Calculated properties

r2SCAN+rVV10 predicts that tetrakis(tert-butoxo)hafnium adsorbed on a full inhibitor layer of butanethiol (bound by BuSH → C4H9S* + ½ H2; 6.1 per nm²) on bare Cu(111) slab (1.48 nm² periodic slab model) (remark: not checked against measurements) has an adsorption energy for molecular (undissociated) adsorption, negative if favorable of -0.57 eV. ωB97M-V//r2SCAN+rVV10 gives H2O adsorbed on a full inhibitor layer of butylamine (bound by BuNH2 + OH* → C4H10N* + H2O; 4.2 per nm²) on amorphous HfO2 with 6.7 OH per nm² (1.19 nm² cell) (remark: r2SCAN+rVV10 missed its lab check on layers' densities and losses; one patch of a glass that a learned potential made) an adsorption energy for molecular (undissociated) adsorption, negative if favorable of -0.74 eV. r2SCAN+rVV10 gives HfCl4 adsorbed on a full inhibitor layer of ethanol (bound by EtOH + OH* → C2H5O* + H2O; 5.6 per nm²) on Cu2O(100) with 5.6 bridging OH per nm² (a model of copper's native oxide) (1.43 nm² cell) (remark: not checked against measurements) an adsorption energy for molecular (undissociated) adsorption, negative if favorable of -0.36 eV. ωB97M-V//r2SCAN+rVV10 predicts that trichloro(cyclopentadienyl)hafnium adsorbed on a full inhibitor layer of acetic acid (bound by AcOH + OH* → C2H3O2* + H2O; 3.4 per nm²) on a-SiO$_2$ with a surface OH coverage of 4.1 per nm² (1.45 nm² periodic slab model) (remark: not checked against measurements; one patch of a glass that a learned potential made; the slab has a lower form) has an adsorption energy for molecular (undissociated) adsorption, negative if favorable of -1.01 eV.